Simulation summary

AlMe3 adsorbed on InP(100)-(2×2), ending in P dimers with one H each, undissociated, 0.72 molecules/nm² by r2SCAN+rVV10 (remark: at best metastable, as a reacted form is lower in r2SCAN+rVV10) -> net Bader charge on the adsorbate -0.02 e, vacuum level shift on adsorption 0.40 eV